a-SiO2 with a surface OH coverage of 4.1 per nm², pyrrole adsorbed, 1.45 nm² cell by r2SCAN+rVV10 (remark: one patch of a glass that a learned potential made; the reference surface relaxed to a lower form; the slab has a lower form) -> adsorption-induced change in cell dipole moment, positive with the positive end outward -0.12 e Å, zero-point energy correction to the adsorption energy 0.04 eV, entropy of adsorption in the harmonic approximation at 250 °C and 1 bar -153 J/(mol K)